At the r2SCAN level, Fe8AuB8 in Immm shows a calculated band gap of 0.00 eV.
According to HSE06, Ba₁₆W₇PoO₄₀ in Cm has a calculated band gap of 3.71 eV.